First-principles data

U3Bi4 (space group I-43d) by LDA -> density of states within about 0.4 eV of the Fermi level 3.024 states/eV per atom, spin polarisation near the Fermi level 80.67 %, largest spin moment on one atom 1.957 μB; vs experiment: ordered moment 1.96 μB (Th3P4 type, for U, U1-4 sites, net moment along [001])
HfIr₆Ga₅ (space group Immm), neutral interstitial H atom (Hᵢ), 24-atom simulation cell by r²SCAN -> density of states within about 0.4 eV of the Fermi level 0.244 states/eV per atom